Simulation summary

compound	case	functional	remark	ionisation energy [eV]
Bi₂ScSbSe₂Te₄	2D form	hybrid DFT (HSE06)	doubtful	5.78
Ge₂MoCrTe₆	2D form, +1% in-plane biaxial strain	DFT (PBE)	-	5.09
ordered W₀.₅Mo₀.₅Te₂	2D form	DFT (PBE)	-	4.80
ZrSSe	2D form, same cell size and shape as SnSSe	DFT (PBE)	-	6.06